Calculated properties

formula	symmetry	case	method	remark	result
HfZrO4	Cm	-	PW91	doubtful: it includes the strain energy of another functional's geometry	formation energy -3.5 eV/atom
NaCl-type yttrium bismuthide	-	-	CHGNet 0.3.0 (machine-learned potential)	-	bulk modulus 47 GPa
Hf2GeSiO8	I-4	+1.2% biaxial strain in the (110) plane	GGA-PBEsol	-	energy relative to the unstrained structure 3.227 meV atom⁻¹; mean in-plane stress (negative in compression) 4.652 GPa
TiTaO4	No. 115	-	LAK	-	net magnetic moment μ 0.2 μB/atom